Calculated properties

| Crystal | Space group | System | Functional | Remark | Result |
|---|---|---|---|---|---|
| alpha-quartz SiO2 | P3221 | Ge on Si's site next to Hf on Si's site, charge -1, spin 1/2, about C1 symmetry, nucleus: O with 1 Si at 1.61 Å, 1 Ge at 1.96 Å and 1 Hf at 2.55 Å, 1.96 Å from the atom with the most spin | DD-PBE0 on HSE06 geometries | a lower, rearranged state exists | isotropic part of the ¹⁷O hyperfine tensor -139 MHz; anisotropic part b of the ¹⁷O hyperfine interaction (A∥ = a_iso + 2b) -24.0 MHz; ¹⁷O quadrupolar coupling constant CQ 4.00 MHz; N↑ − N↓ in the atom's Voronoi cell 0.152 electrons |
| hexagonal lanthana | - | oxygen–oxygen defect pair (O_i–O_i), charge -1, spin 1/2, about C1 symmetry, nucleus: O with 1 O at 1.44 Å and 4 La at 2.47 to 3.11 Å, part of the defect, 4.31 Å from the atom with the most spin | PBEsol on HSE06 geometries | this charge is never the stable one | isotropic part of the ¹⁷O hyperfine tensor -1.07 MHz; anisotropic part b of the ¹⁷O hyperfine interaction (A∥ = a_iso + 2b) 0.52 MHz; ¹⁷O quadrupolar coupling constant CQ -16.8 MHz; N↑ − N↓ in the atom's Voronoi cell 0.005 electrons |
| zircon-type hafnium orthosilicate | - | iron dopant on a hafnium site (Fe_Hf), charge +1, spin 7/2, about C1 symmetry, nucleus: O with 1 Si at 1.66 Å and 1 Hf at 2.13 Å, 2.82 Å from the atom with the most spin | DFT-HSE06 | - | isotropic part of the ¹⁷O hyperfine tensor -7.07 MHz; anisotropic part b of the ¹⁷O hyperfine interaction (A∥ = a_iso + 2b) -16.1 MHz; ¹⁷O quadrupolar coupling constant CQ -11.7 MHz; asymmetry parameter η 0.69; N↑ − N↓ in the atom's Voronoi cell 0.704 electrons; atomic s spin population ρs (PAW sphere) 0.011 electrons |
| orthorhombic HfO2 (hafnia) | Pca2_1 | tantalum–zirconium defect pair (Ta_Hf–Zr_Hf), charge -1, spin 1, about C1 symmetry, nucleus: O with 2 Hf at 2.11 to 2.15 Å, 1 Ta at 2.18 Å and 1 Zr at 2.24 Å, 2.18 Å from the atom with the most spin | PBEsol on HSE06 geometries | the electron may be partly the host's own | isotropic part of the ¹⁷O hyperfine tensor 0.68 MHz; anisotropic part b of the ¹⁷O hyperfine interaction (A∥ = a_iso + 2b) 2.16 MHz; ¹⁷O quadrupolar coupling constant CQ -1.80 MHz; N↑ − N↓ in the atom's Voronoi cell 0.081 electrons |
| HfZrO4 | Pc | N on O's site next to Ta on Hf's site, polar orthorhombic phase, Hf and Zr in alternate (001) planes, charge -1, spin 1/2, on the O site with 2 Hf and 2 Zr at a mean 2.19 Å, about C1 symmetry, nucleus: O with 1 Hf at 2.13 Å, 2 Zr at 2.13 to 2.19 Å and 1 Ta at 2.24 Å, 2.24 Å from the atom with the most spin | DD-PBE0 on HSE06 geometries | - | isotropic part of the ¹⁷O hyperfine tensor -0.06 MHz; anisotropic part b of the ¹⁷O hyperfine interaction (A∥ = a_iso + 2b) -4.25 MHz; ¹⁷O quadrupolar coupling constant CQ 0.66 MHz; N↑ − N↓ in the atom's Voronoi cell 0.045 electrons |
| sapphire (aluminum oxide) | - | gallium–lanthanum defect pair (Ga_Al–La_Al), charge -1, spin 1/2, about C1 symmetry, nucleus: O with 3 Al at 1.79 to 1.91 Å and 1 Ga at 2.00 Å, 2.0 Å from the atom with the most spin | PBEsol on HSE06 geometries | this charge is never the stable one | isotropic part of the ¹⁷O hyperfine tensor -127 MHz; anisotropic part b of the ¹⁷O hyperfine interaction (A∥ = a_iso + 2b) -13.8 MHz; ¹⁷O quadrupolar coupling constant CQ 1.60 MHz; N↑ − N↓ in the atom's Voronoi cell 0.096 electrons |
| monoclinic zirconium dioxide | P2_1/c | chlorine–vacancy defect pair (Cl_O–V_O), charge 0, spin 1/2, on the O site with 3 Zr at a mean 2.09 Å and the O site with 3 Zr at a mean 2.09 Å, about C1 symmetry, nucleus: O with 4 Zr at 2.14 to 2.27 Å, 3.78 Å from the atom with the most spin | DFT-HSE06 | - | isotropic part of the ¹⁷O hyperfine tensor -1.55 MHz; anisotropic part b of the ¹⁷O hyperfine interaction (A∥ = a_iso + 2b) -2.42 MHz; ¹⁷O quadrupolar coupling constant CQ -0.55 MHz; asymmetry parameter η 0.33; N↑ − N↓ in the atom's Voronoi cell 0.030 electrons; p contribution to the site's PAW-sphere spin magnetisation 0.008 electrons |
| rutile SnO2 | P42/mnm | vanadium (V, which isn't a vacancy) on Sn's site, charge 0, spin 1/2, about D2h symmetry, nucleus: O with 1 V at 1.95 Å and 2 Sn at 2.10 Å, 1.95 Å from the atom with the most spin, mean of 2 alike | r2SCAN on HSE06 geometries | in a test radical the isotropic part was over 25% off the all-electron value | isotropic part of the ¹⁷O hyperfine tensor 5.16 MHz; anisotropic part b of the ¹⁷O hyperfine interaction (A∥ = a_iso + 2b) 1.11 MHz |
| monoclinic gallium(III) oxide | - | nitrogen–zinc defect pair (N_O–Zn_Ga), charge +3, spin 1/2, on the Ga site with 4 O at a mean 1.84 Å and the O site with 3 Ga at a mean 1.91 Å, about Cs symmetry, nucleus: O with 3 Ga at 1.78 to 1.99 Å, 4.22 Å from the atom with the most spin, mean of 2 alike | r2SCAN on HSE06 geometries | in a test radical the isotropic part was over 25% off the all-electron value | isotropic part of the ¹⁷O hyperfine tensor -3.08 MHz; anisotropic part b of the ¹⁷O hyperfine interaction (A∥ = a_iso + 2b) -1.17 MHz |
| C-type yttria | - | calcium–nitrogen defect pair (Ca_Y–N_O), charge -1, spin 1/2, on the Y site with 6 O at a mean 2.28 Å, about C1 symmetry, nucleus: O with 4 Y at 2.26 to 2.31 Å, 3.0 Å from the atom with the most spin | DD-PBE0 on HSE06 geometries | - | isotropic part of the ¹⁷O hyperfine tensor -10.3 MHz; anisotropic part b of the ¹⁷O hyperfine interaction (A∥ = a_iso + 2b) -4.71 MHz; N↑ − N↓ in the atom's Voronoi cell 0.028 electrons |
| MgO | Fm-3m | B on Mg's site next to Sc on Mg's site, charge -1, spin 1/2, about Cs symmetry, nucleus: O with 5 Mg at 2.05 to 2.21 Å and 1 Sc at 2.13 Å, 2.96 Å from the atom with the most spin | r2SCAN on HSE06 geometries | in a test radical the isotropic part was over 25% off the all-electron value | isotropic part of the ¹⁷O hyperfine tensor -18.2 MHz; anisotropic part b of the ¹⁷O hyperfine interaction (A∥ = a_iso + 2b) -4.45 MHz |
| tetragonal ZrSiO4 (zirconium orthosilicate) | I4_1/amd | aluminum–nitrogen defect pair (Al_Si–N_O), charge +3, spin 1/2, about C1 symmetry, nucleus: O with 1 N at 1.16 Å and 2 Zr at 2.44 to 2.65 Å, 1.16 Å from the atom with the most spin | DFT-HSE06 | - | isotropic part of the ¹⁷O hyperfine tensor -12.2 MHz; anisotropic part b of the ¹⁷O hyperfine interaction (A∥ = a_iso + 2b) -46.5 MHz; ¹⁷O quadrupolar coupling constant CQ 7.71 MHz; asymmetry parameter η 0.05; N↑ − N↓ in the atom's Voronoi cell 0.230 electrons; atomic s spin population ρs (PAW sphere) 0.002 electrons |